Calculated properties

formula; case; theory; remark; result
reaction Ru(EtCp)(dmpd)* → Ru(CH3C(CH)CHC(CH2)CH3)(EtCp)* + H* on Ru(0001) precovered with 7.5 NH per nm²; 1.59 nm² cell, dmpd: 2,4-dimethylpentadienyl; harmonic transition-state theory on RPBE//rev-vdW-DF2; "may be too fast, as any rise to the separated fragments isn't counted; the reactant is unbound in this method, so this means little"; "log10 of the rate constant of the forward reaction in s⁻¹ at 200 °C -3.2; log10 of the rate constant of the forward reaction in s⁻¹ at 300 °C -0.4; log10 of the rate constant of the forward reaction in s⁻¹ at 400 °C 1.6"
H-transfer step from adsorbed CHNH to the Mo(321) surface, CHNH* → HCN* + H*; -; harmonic transition-state theory on r2SCAN+rVV10//rev-vdW-DF2; the same calculation in rev-vdW-DF2 missed its lab check on barriers; "log10 of the rate constant of the forward reaction in s⁻¹ at 200 °C 1.7; log10 of the rate constant of the forward reaction in s⁻¹ at 300 °C 3.7; log10 of the rate constant of the forward reaction in s⁻¹ at 400 °C 5.1; log10 of the backward rate constant in site⁻¹ s⁻¹ at 300 °C and unit coverages -5.0"